formula, case, functional, remark, result
bare RuAl(110) surface, "ordered monolayer of the carboxylic acid C12H24O2 (R-COOH → RCOO* + ½ H2, R = undecyl), Γ = 3.19 molecules nm⁻², 2/cell", rev-vdW-DF2, not checked against measurements; r2SCAN+rVV10's magnetism here may be an artefact, "reaction energy per molecule relative to the uncoated surface and gas-phase molecules (negative = favorable) -2.09 eV; ΔE_rxn per unit area (vs uncoated surface + gas, negative if exothermic) -6.7 eV/nm²; substrate workfunction (WF) before SAM deposition 4.95 eV"
bare monoclinic HfO2(-111), "ordered monolayer of the phosphonic acid C6H2F5O3P (R-PO(OH)2 → RPO3H* + H*, R = pentafluorophenyl, H* on a surface anion), 2.29 molecules per nm², 1 per cell", optB88-vdW on rev-vdW-DF2 geometries, "not checked against measurements; protons moved, so the layer isn't quite the equation's product", reaction energy per molecule relative to the uncoated surface and gas-phase molecules (negative = favorable) -4.15 eV
pristine Ni(111), "ordered monolayer of the phosphonic acid C11H25O4P (R-PO(OH)2 → RPO3H* + ½ H2, R = 11-hydroxyundecyl), Γ = 3.21 molecules nm⁻², 1/cell", r²SCAN+rVV10 on rev-vdW-DF2 geometries, not checked against measurements, reaction energy per molecule relative to the uncoated surface and gas-phase molecules (negative = favorable) -2.77 eV; substrate workfunction (WF) before SAM deposition 5.02 eV
pristine Ta(110), "ordered monolayer of the thiol C11H24OS (R-SH → RS* + ½ H2, R = 11-hydroxyundecyl), Γ = 4.35 molecules nm⁻², 1/cell", rev-vdW-DF2, not checked against measurements, "reaction energy per molecule relative to the uncoated surface and gas-phase molecules (negative = favorable) -3.66 eV; ΔE_rxn per unit area (vs uncoated surface + gas, negative if exothermic) -15.9 eV/nm²; substrate workfunction (WF) before SAM deposition 4.98 eV"
pristine Ti(0001), "ordered monolayer of the amine C18H39N (R-NH2 → RNH2*, R = octadecyl), Γ = 4.49 molecules nm⁻², 1/cell", BEEF-vdW on rev-vdW-DF2 geometries, "not checked against measurements; r2SCAN+rVV10's magnetism here may be an artefact; without spin, though the layer may be magnetic", reaction energy per molecule relative to the uncoated surface and gas-phase molecules (negative = favorable) -1.94 eV
bare rutile SnO2(110), "ordered monolayer of the carboxylic acid C13H23F3O2 (R-COOH → RCOO* + H*, R = 12,12,12-trifluorododecyl, H* on a surface anion), 3.11 molecules per nm², 2 per cell", optB88-vdW on rev-vdW-DF2 geometries, not checked against measurements; sensitive to the slab's thickness, reaction energy per molecule relative to the uncoated surface and gas-phase molecules (negative = favorable) -3.78 eV
bare AlN(10-10) surface, "ordered monolayer of the thiol C4H10S (R-SH → RS* + H*, R = butyl, H* on a surface anion), Γ = 3.24 molecules nm⁻², 1/cell", BEEF-vdW on rev-vdW-DF2 geometries, not checked against measurements, reaction energy per molecule relative to the uncoated surface and gas-phase molecules (negative = favorable) -3.05 eV
pristine Pt(111), "ordered monolayer of the sulfonic acid C12H26O3S (R-SO3H → RSO3* + ½ H2, R = dodecyl), Γ = 5 molecules nm⁻², 1/cell", BEEF-vdW on rev-vdW-DF2 geometries, not checked against measurements; includes a rearrangement of the surface, reaction energy per molecule relative to the uncoated surface and gas-phase molecules (negative = favorable) -0.57 eV
bare Re(0001), "ordered monolayer of the carboxylic acid C19H38O2 (R-COOH → RCOO* + ½ H2, R = octadecyl), 3.81 molecules per nm², 1 per cell", r²SCAN+rVV10 on rev-vdW-DF2 geometries, not checked against measurements, reaction energy per molecule relative to the uncoated surface and gas-phase molecules (negative = favorable) -3.03 eV; substrate workfunction (WF) before SAM deposition 5.18 eV
unpassivated (110) face of rutile-structured GeO2, "ordered monolayer of the phosphonic acid C12H27O3P (R-PO(OH)2 → RPO3H* + H*, R = dodecyl, H* on a surface anion), Γ = 3.74 molecules nm⁻², 2/cell", rev-vdW-DF2, not checked against measurements; sensitive to the slab's thickness, "reaction energy per molecule relative to the uncoated surface and gas-phase molecules (negative = favorable) -3.48 eV; ΔE_rxn per unit area (vs uncoated surface + gas, negative if exothermic) -13.0 eV/nm²"
bare NiAl(110), "ordered monolayer of the phosphonic acid C11H26NO3P (R-PO(OH)2 → RPO3H* + ½ H2, R = 11-aminoundecyl), 3.46 molecules per nm², 2 per cell", BEEF-vdW on rev-vdW-DF2 geometries, not checked against measurements, reaction energy per molecule relative to the uncoated surface and gas-phase molecules (negative = favorable) -2.84 eV; substrate workfunction (WF) before SAM deposition 4.91 eV
"diamond(111) fully terminated by H, one H per top-layer C atom", "ordered monolayer of the alkyne C10H18 (C-H* + R-C≡CH → C-CH=CHR*, R = octyl), Γ = 5.21 molecules nm⁻², 2/cell", BEEF-vdW on rev-vdW-DF2 geometries, not checked against measurements, reaction energy per molecule relative to the uncoated surface and gas-phase molecules (negative = favorable) -1.35 eV
pristine Au(111), "ordered monolayer of the phosphonic acid C12H24F3O3P (R-PO(OH)2 → RPO3H* + ½ H2, R = 12,12,12-trifluorododecyl), Γ = 4.58 molecules nm⁻², 1/cell", BEEF-vdW on rev-vdW-DF2 geometries, not checked against measurements; without the herringbone reconstruction, reaction energy per molecule relative to the uncoated surface and gas-phase molecules (negative = favorable) -0.76 eV; substrate workfunction (WF) before SAM deposition 5.34 eV
bare TiC(100), "ordered monolayer of the amine C4H11N (R-NH2 → RNH2*, R = butyl), 3.57 molecules per nm², 1 per cell", r²SCAN+rVV10 on rev-vdW-DF2 geometries, not checked against measurements, reaction energy per molecule relative to the uncoated surface and gas-phase molecules (negative = favorable) -1.24 eV; substrate workfunction (WF) before SAM deposition 4.57 eV
pristine Al(111), "ordered monolayer of the alkyne C14H26 (R-C≡CH → RCC* + ½ H2, R = dodecyl), Γ = 3.63 molecules nm⁻², 1/cell", optB88-vdW on rev-vdW-DF2 geometries, not checked against measurements; a thicker slab binds a little more weakly, reaction energy per molecule relative to the uncoated surface and gas-phase molecules (negative = favorable) -1.90 eV
"hydroxylated wurtzite ZnO(0001), with 5.6 bridging OH per nm²", "ordered monolayer of the aminosilane C16H37NSi (O-H* + R-SiMe2(NMe2) → O-SiMe2R* + HNMe2, R = dodecyl), Γ = 2.77 molecules nm⁻², 1/cell", BEEF-vdW on rev-vdW-DF2 geometries, not checked against measurements; the polar slab has an unscreened field, reaction energy per molecule relative to the uncoated surface and gas-phase molecules (negative = favorable) -1.50 eV
pristine Rh(111), "ordered monolayer of the phosphonic acid C10H6F17O3P (R-PO(OH)2 → RPO3H* + ½ H2, R = 1H,1H,2H,2H-perfluorodecyl), Γ = 2.3 molecules nm⁻², 1/cell", optB88-vdW on rev-vdW-DF2 geometries, not checked against measurements, reaction energy per molecule relative to the uncoated surface and gas-phase molecules (negative = favorable) -2.24 eV
pristine Ag(111), "ordered monolayer of the phosphonic acid C6H2F5O3P (R-PO(OH)2 → RPO3H* + ½ H2, R = pentafluorophenyl), Γ = 3.47 molecules nm⁻², 2/cell", optB88-vdW on rev-vdW-DF2 geometries, not checked against measurements, reaction energy per molecule relative to the uncoated surface and gas-phase molecules (negative = favorable) -1.81 eV
"bare tetragonal SrTiO3(001), TiO2-ended", "ordered monolayer of the alcohol C10H5F17O (R-OH → RO* + H*, R = 1H,1H,2H,2H-perfluorodecyl, H* on a surface anion), Γ = 1.65 molecules nm⁻², 1/cell", r²SCAN+rVV10 on rev-vdW-DF2 geometries, not checked against measurements, reaction energy per molecule relative to the uncoated surface and gas-phase molecules (negative = favorable) -2.81 eV
bare Cu(100), "ordered monolayer of the carboxylic acid C12H22O2 (R-COOH → RCOO* + ½ H2, R = undec-10-enyl), 5.26 molecules per nm², 2 per cell", BEEF-vdW on rev-vdW-DF2 geometries, not checked against measurements, reaction energy per molecule relative to the uncoated surface and gas-phase molecules (negative = favorable) -1.14 eV; substrate workfunction (WF) before SAM deposition 4.73 eV
pristine Mo(110), "ordered monolayer of the carboxylic acid C12H25NO2 (R-COOH → RCOO* + ½ H2, R = 11-aminoundecyl), Γ = 4.09 molecules nm⁻², 2/cell", r²SCAN+rVV10 on rev-vdW-DF2 geometries, "not checked against measurements; a carboxylate has bent over, and binds through its carbon too", reaction energy per molecule relative to the uncoated surface and gas-phase molecules (negative = favorable) -3.41 eV
uncovered β-Ga2O3 (010) surface, "ordered monolayer of the thiol C18H38S (R-SH → RS* + H*, R = octadecyl, H* on a surface anion), Γ = 2.91 molecules nm⁻², 2/cell", BEEF-vdW on rev-vdW-DF2 geometries, "not checked against measurements; the uncoated surface has a lower, rebuilt form", reaction energy per molecule relative to the uncoated surface and gas-phase molecules (negative = favorable) -3.17 eV
pristine (1-102) face of the α polymorph of Al2O3, "ordered monolayer of the amine C10H6F17N (R-NH2 → RNH2*, R = 1H,1H,2H,2H-perfluorodecyl), Γ = 3.08 molecules nm⁻², 3/cell", r²SCAN+rVV10 on rev-vdW-DF2 geometries, not checked against measurements, reaction energy per molecule relative to the uncoated surface and gas-phase molecules (negative = favorable) -2.71 eV
pristine Ru(0001), "ordered monolayer of the phosphonic acid C18H39O3P (R-PO(OH)2 → RPO3* + H2, R = octadecyl), Γ = 4.54 molecules nm⁻², 2/cell", r²SCAN+rVV10 on rev-vdW-DF2 geometries, not checked against measurements, reaction energy per molecule relative to the uncoated surface and gas-phase molecules (negative = favorable) -3.69 eV; substrate workfunction (WF) before SAM deposition 5.16 eV